When CsInCl2 [C2/m] is calculated with r²SCAN+rVV10, the distance to the next valence band is 0.44 eV.
We ran r²SCAN+rVV10 on AuYSrTe3 [Pnma] and found that its distance to the next valence band is 0.04 eV.
When Sc3CeK3Se8 [R-3m] is calculated with r²SCAN+rVV10, the distance to the next valence band is 0.00 eV.
When MgCO3 [Pnma] is calculated with DFT-r2SCAN, the distance to the next valence band is 0.00 eV.
When K2PtC2O6 [C2/m] is calculated with DFT-r2SCAN, the distance to the next valence band is 0.54 eV.
When AlN2H6I3 [C2/m] is calculated with r²SCAN+rVV10, the distance to the next valence band is 0.43 eV.
When ordered Na0.5Li0.5Cl [P4/mmm] is calculated with DFT-r2SCAN, the distance to the next valence band is 0.00 eV.
We ran DFT-r2SCAN on MoO3 [P4/nmm] and found that its distance to the next valence band is 0.66 eV.
We ran DFT-r2SCAN on MoGa2O6 [P42/mnm] and found that its distance to the next valence band is 0.33 eV.
We ran DFT-r2SCAN on Al2CO [I-42d] and found that its distance to the next valence band is 0.00 eV.
When Ga7BN8 [Cm] is calculated with DFT-r2SCAN, the distance to the next valence band is 0.01 eV.
When C9H10ClNO3S [P-1] is calculated with r²SCAN+rVV10, the distance to the next valence band is 0.21 eV.
When BaBr4 [P-1] is calculated with r²SCAN+rVV10, the distance to the next valence band is 0.20 eV.
We ran r²SCAN+rVV10 on LuAgCs2Br6 [Fm-3m] and found that its distance to the next valence band is 0.00 eV.
We ran r²SCAN+rVV10 on K3Er2SbTe6 [C2/m] and found that its distance to the next valence band is 0.13 eV.
When MgBaPF [P4/nmm] is calculated with DFT-r2SCAN, the distance to the next valence band is 0.00 eV.
When C12H12N2O5 [P-1] is calculated with r²SCAN+rVV10, the distance to the next valence band is 0.00 eV.
We ran r²SCAN+rVV10 on Pb2Na2CsBr7 [I4/mmm] and found that its distance to the next valence band is 0.30 eV.
We ran r²SCAN+rVV10 on TiLaCsS4 [P21/m] and found that its distance to the next valence band is 0.01 eV.
We ran DFT-r2SCAN on IrAgSrF6 [P-31c] and found that its distance to the next valence band is 0.00 eV.
We ran DFT-r2SCAN on SrPd3Hf4O12 [Im-3] and found that its distance to the next valence band is 0.05 eV.
When PaPdGeH [P3m1] is calculated with DFT-r2SCAN, the distance to the next valence band is 0.72 eV.
We ran DFT-r2SCAN on FrAsP2O8 [P-3] and found that its distance to the next valence band is 0.00 eV.
When MgAgCsS2 [Cmme] is calculated with r²SCAN+rVV10, the distance to the next valence band is 0.65 eV.
We ran r²SCAN+rVV10 on C4H7NO4 [P21] and found that its distance to the next valence band is 0.09 eV.
When Be2AcLiH8 [P-3] is calculated with DFT-r2SCAN, the distance to the next valence band is 0.00 eV.
When IrBa2H5 [I4mm] is calculated with DFT-r2SCAN, the distance to the next valence band is 2.28 eV.
We ran r²SCAN+rVV10 on Rb5Cs2O2Br3 [I4/mmm] and found that its distance to the next valence band is 0.00 eV.
We ran r²SCAN+rVV10 on C15H8ClFO2 [P-1] and found that its distance to the next valence band is 0.13 eV.
We ran DFT-r2SCAN on Na3WN3 [Cc] and found that its distance to the next valence band is 0.00 eV.
We ran DFT-r2SCAN on ZrSrF6 [Cmme] and found that its distance to the next valence band is 0.00 eV.
We ran DFT-r2SCAN on weberite-type AlZnNa2F7 and found that its distance to the next valence band is 0.47 eV.